monoclinic silver antimony disulfide in C2/c, No. 15 was studied in a fit to the RPA's screening (on r2SCAN's bands), where its inverse range of the dielectric screening equals 1.26 Å⁻¹.

Within AMSET in r2SCAN with spin-orbit coupling, cubic boron antimonide (temperature: 300, carriers: electrons, doping: 19) is found to have a thermoelectric power from AMSET for 10¹⁹ electrons/cm³ at 300 K of -345 μV K⁻¹.